When CrBr3 (0001) [R-3] (3 Br termination above 2 Cr, from the bulk band edges) is calculated with HSE06, the ionization energy is 7.5 eV. When ZnTe [P-3m1] is calculated with r²SCAN+rVV10, the exfoliation energy per unit area is 15.6 meV Å⁻², the layer exfoliation energy (ΔE_exf) is 62 meV per atom, the E_exf (lower-energy stacking) is 15.8 meV Å⁻² and the monolayer IP is 5.28 eV. When a defect pair of a substitutional germanium impurity at the silicon site and a substitutional germanium impurity at the silicon site (Ge_Si–Ge_Si) in low quartz (SiO2) is calculated with PBE0, the metastable (0/−) charge transition level above the VBM is 7.42 eV. We ran r²SCAN with HSE06 band edges on B vacancy in Bi3(TeO6)(BO3) [P63] and found that its (2+/+) charge transition level above the VBM is 0.81 eV, its (2+/+) charge transition level below the CBM is 3.22 eV, its (+/−) charge transition level above the VBM is 1.47 eV, its (+/−) charge transition level below the CBM is 2.56 eV, its (−/3−) charge transition level above the VBM is 1.53 eV and its (−/3−) charge transition level below the CBM is 2.50 eV. When Pt3Sb (112) [I4/mmm] (half a layer of Pt termination above Pt) is calculated with r²SCAN, the vacuum work function is 4.9 eV. When interstitial hydrogen (H_i) in BiIn2GaS6 [P21/m] is calculated with r²SCAN+rVV10 with HSE06 band edges, the (+/−) charge transition level above the VBM is 1.87 eV and the (+/−) charge transition level below the CBM is 0.84 eV. When BaAlGe (0001) [P-6m2] (half a layer of Ba termination above AlGe) is calculated with r²SCAN, the out-of-plane displacement of outer barium atoms (positive away from the slab centre) is -0.20 angstrom. When Cr2N (10-10) [P-31m] (half a layer of Cr2N termination above Cr2N and Cr2N) is calculated with r²SCAN, the magnetic moment within the atomic spheres of the uppermost Cr atoms is 2.32 μB. When a selenium vacancy (V_Se) in Ag2Al2Te3Se [C2] is calculated with r²SCAN+rVV10 with HSE06 band edges, the zero-phonon line (ZPL) for hole capture at q = -1 is 1.47 eV, the lattice relaxation energy for hole capture by the -1 charge state is 0.20 eV, the mean phonon energy ħω for hole capture at q = -1 is 20 meV, the lower bound to the Huang-Rhys S factor for hole capture at a centre in charge state -1 is 10.1, the classical barrier ΔEb for non-radiative hole capture in the -1 charge state is 2.04 eV and the PL band maximum ħω_max for radiative capture of a VBM hole in charge state -1 is 1.28 eV. When PrRuSn (101) [Pnma] (Pr termination above Sn, Pr and Ru) is calculated with r²SCAN, the average surface stress (fxx + fyy)/2 (positive in tension) is 1.0 N/m. When Sn on Zn's site in chalcopyrite ZnSnN2 [I-42d] (in equilibrium with the phases into which the crystal would decompose) is calculated with r²SCAN with HSE06 band edges (remark: further charges may be stable), the ΔHf (EF = E_VBM + Eg/2) is -0.64 eV. We ran r²SCAN on the (10-10) surface of Ca2PdAuAs2 [P-6m2] (ending in 2 Ca over AuAs) and found that its vacuum work function is 2.9 eV. When a substitutional magnesium impurity at the aluminum site (Mg_Al) in Al7BN8 [Cm] (site 4b at 0.34 0.24 0.17) is calculated with HSE06, the (2+/+) charge transition level above the VBM is 1.06 eV, the (2+/+) charge transition level below the CBM is 3.99 eV, the (+/−) charge transition level above the VBM is 1.11 eV and the (+/−) charge transition level below the CBM is 3.95 eV. When a substitutional fluorine impurity at the selenium site (F_Se) in Cu2MgSiTeSe3 [Cm] (site 2a at 0.89 0 0.74) is calculated with DD-RSH-CAM, the (+/−) charge transition level above the VBM is 1.48 eV and the (+/−) charge transition level below the CBM is 0.79 eV. We ran r²SCAN+rVV10 on Cu2CdSnTe3Se (010) [Cm] (Cu termination above 2 Te, from the bulk band edges) and found that its CBM depth below vacuum is 5.2 eV. We ran r²SCAN on the (130) surface of Ti3WIr2 [Cmmm] (ending in 2 Ti (out of 3 Ti) over WIr2 and, on the other side, ending in Ti (out of 3 Ti) over WIr2) and found that its surface energy γ̄ (mean of top and bottom surfaces) is 3.15 J m⁻² and its mean surface stress (fxx + fyy)/2 (tension positive) is 2.9 N/m.